Calculated properties

According to LAK on r2SCAN geometries, an In atom (bonded to 5 O at 2.06 to 2.31 Å) (the lower in coupling of 2 such) in amorphous InGaZnO₄ cooled from the melt at 3 K/ps (pristine structure from quench run 5) (remark: such values missed their lab check, which had only other elements; a learned potential made the glass) has a C_Q(¹¹⁵In) of 195 MHz.